Computed values

Compound; Space group; Method; Remark; Highest magnetic moment on any atom [μB]; μ0M [T]; Magnitude of the spin polarization at the Fermi level [%]; E(lowest non-FM order) − E(FM) [meV per magnetic atom]
strontium rhodium oxide (SrRh3O6); C2/m; r2SCAN; the magnetic order is undecided; 0.23; 0.05; 14; 0.0